reaction Ru(acac)2(CO)2* + O* → Ru(acac)(CO)2* + CH3C(O)2CHC(CH3)O* on Ru(0001), acac: acetylacetonate
functional: RPBE//rev-vdW-DF2
remark: this method puts whole depositions too far uphill
surface reaction energy ΔE, each adsorbate in its own cell: 0.07 eV